Calculated properties

At the r2SCAN level, indium at the Σ5 (310)[001] symmetric tilt grain boundary in fcc rhodium (0.91 nm² per solute atom) (remark: this method missed its lab check) shows a segregation energy from a substitutional site in bulk Rh (negative if bound) (most stable site) of -0.69 eV.